First-principles data

Task: estimate the r²SCAN+D4 result for triclinic ordered GaTeCl₀.₅Br₀.₅ (P1̄, No. 2) (ordered P1̄ structure with 50% unlike-atom pairs).
Answer: calculated E_g 1.47 eV

Task: estimate the r²SCAN+rVV10 result for monoclinic Mn₂CrS₆ (C2/m, No. 12).
Answer: calculated E_g 0.00 eV

Task: estimate the HSE06 result for orthorhombic copper zinc tin sulphide (Cu₂ZnSnS₄) (Pmn2₁, No. 31).
Answer: calculated E_g 1.25 eV

Q: What does rVV10 give for hexagonal InB₅N₄P₂ (P6̄m2, No. 187)?
A: The calculated E_g is 0.00 eV.

Task: estimate the GW (G₀W₀@r²SCAN) result for Mg2GaAl3O8 (R3m) (-2.4% biaxial strain in the (10-10) plane).
Answer: calculated E_g 6.94 eV

Q: What does MS2 give for BaC2 (C2/m) (on the lattice of CaC2)?
A: The calculated E_g is 1.70 eV.

Measurements on NaNbO3 (Pm-3m) find an optical gap of 3.29 eV (cubic, powder, polymerised gel synthesis, UV-visible absorption).
Task: estimate the HSE06 result for cubic sodium metaniobate.
Answer: calculated E_g 2.97 eV

Experimentally, MnNi (L1_0, P4/mmm) has a band gap of 0 eV (a metal, no gap).
Task: estimate the rSCAN result for L10 MnNi (P4/mmm, No. 123).
Answer: calculated E_g 0.00 eV

Task: estimate the PBEsol result for Sn3Cd4SeTe6 (C2/m).
Answer: calculated E_g 0.00 eV

Q: What does SOGGA give for hexagonal Ru₇Ir₃ (P6̄m2, No. 187)?
A: The calculated E_g is 0.00 eV.

Task: estimate the HSEsol result for rhombohedral WRu₄NiAl₂ (R3̄m, No. 166) (+2.4% biaxial strain parallel to (101̄0)).
Answer: calculated E_g 0.00 eV

Q: What does PBEsol+SOC give for MoMnOsZn (F-43m)?
A: The calculated E_g is 0.00 eV.